Q: What does DFT (r2SCAN) give for the neutral point defect V_Mn in Hf2CrMn3 in R-3m, no. 166 (24-atom cell, from the pure elements) (remark: doubtful: it includes the strain energy of another functional's geometry)?
A: The defect formation energy is 2.89 eV.

Q: What does MACE-MPA-0 (machine-learned potential) give for the neutral point defect V_C (site 1 of 4) in NbTi5C6 in P2/m, no. 10 (24-atom cell, from the pure elements)?
A: The defect formation energy is 0.70 eV.

Q: What does DFT (r2SCAN) give for the neutral point defect Nb_Hf (next to 2 C and 4 N) in Hf2Nb2CN3 in P4/mmm, no. 123 (32-atom cell, from the pure elements)?
A: The defect formation energy is 1.18 eV.

Q: What does DFT (r2SCAN) give for the neutral point defect V_Cd (site 1 of 2) in MgCd3O4 in Cmmm, no. 65 (32-atom cell, from the pure elements)?
A: The defect formation energy is 3.69 eV.

Task: estimate the HSE06+D3(BJ) result for the neutral point defect V_Se (site 2 of 3) in Pt5S2Se3Te5 in P3m1, no. 156 (60-atom cell, from the pure elements) (remark: doubtful: it includes the strain energy of another functional's geometry).
Answer: defect formation energy 2.34 eV

Task: estimate the DFT (LDA) result for the neutral point defect Cu_Sc (10-fold site) in Sc2CuGa2 in C2/m, no. 12 (30-atom cell, from the pure elements) (remark: doubtful: it includes the strain energy of another functional's geometry).
Answer: defect formation energy 2.05 eV

Task: estimate the DFT (r2SCAN) result for a neutral F vacancy in PtAgF6 in R-3 (32-atom cell, from the pure elements).
Answer: defect formation energy 2.87 eV

Q: What does r2SCAN+rVV10 give for the neutral point defect Cu_i in Lu2Te3 in R-3, no. 148 (30-atom cell, Te-rich) (remark: doubtful: it includes the strain energy of another functional's geometry)?
A: The defect formation energy is 1.28 eV.

Q: What does DFT (r2SCAN) give for the neutral point defect H_i in TiNi4Au in F-43m, no. 216 (24-atom cell, from the pure elements)?
A: The defect formation energy is 0.34 eV.

Q: What does DFT-PBEsol give for a neutral S vacancy in KMgAgS2 in P2/c (40-atom cell, from the pure elements)?
A: The defect formation energy is 2.71 eV.

Q: What does SevenNet-0 (machine-learned potential) give for the neutral point defect He_i in ZrIn6 in Fm-3m, no. 225 (28-atom cell, In-rich)?
A: The defect formation energy is -0.06 eV.

Task: estimate the PET-OMat-S (machine-learned potential) result for the neutral point defect V_Bi in Hf6PtBi in Pm-3, no. 200 (32-atom cell, from the pure elements).
Answer: defect formation energy 2.76 eV

Q: What does vdW-DF2 give for the neutral point defect V_Ga (site 1 of 2) in In3Ga2Al2P7 in R3m, no. 160 (42-atom cell, from the pure elements) (remark: doubtful: it includes the strain energy of another functional's geometry)?
A: The defect formation energy is 1.95 eV.

Task: estimate the DFT (r2SCAN) result for a neutral In vacancy (site 5 of 6) in In2NP in Cm (36-atom cell, from the pure elements).
Answer: defect formation energy 5.08 eV

Q: What does r2SCAN+rVV10 give for the neutral point defect V_Si (site 2 of 3) in Fe4AlSi3 in P4/mmm, no. 123 (32-atom cell, from the pure elements) (remark: doubtful: it includes the strain energy of another functional's geometry)?
A: The defect formation energy is 4.40 eV.

Task: estimate the DFT (LDA) result for a neutral Al interstitial in In7AlSb8 in Amm2 (32-atom cell, from the pure elements) (remark: doubtful: it includes the strain energy of another functional's geometry).
Answer: defect formation energy 1.57 eV